Calculated properties

| Formula | Functional | Result |
|---|---|---|
| cubic CaF₂(111)/rhombohedral Bi₂Te₂Se(0001) | r2SCAN+rVV10 with HSE06 band edges | valence offset (film less substrate) -4.65 eV; conduction offset (film less substrate) 4.55 eV |
| hexagonal Nb₃Te₄(101̄0) on a monoclinic InGa₃N₄(010) [wurtzite (11-20)] substrate | r2SCAN+rVV10 | shortest distance across 1.90 Å; interface dipole -0.724 eV |
| Pnma CaZrO3(010) on P21/m ZrSe3(001) | r2SCAN+rVV10 | work of separation 0.426 J/m²; shortest distance across 3.10 Å; interface dipole 0.376 eV |
| cubic KCl(100) on a hexagonal SrCuAs(101̄2) substrate, lattice match 2 | r2SCAN+rVV10 | work of separation 0.425 J/m²; shortest distance across 2.59 Å; interface dipole -1.88 eV |